Computed values

CsAgSe (P6<sub>3</sub>/mmc, hexagonal) by r2SCAN → hole effective mass (harmonic mean over directions) 0.195 m_0
InSbO<sub>3</sub> (R3m, rhombohedral) by AM05 → hole effective mass (harmonic mean over directions) 1.915 m_0